| crystal | symmetry | theory | density ρ [g/cm³] | ΔE vs. competing phases [meV/atom] |
|---|---|---|---|---|
| Cl<sub>6</sub>Te<sub>2</sub>W | P-1, No. 2 | r²SCAN+U+rVV10 | 4.33 | 41 |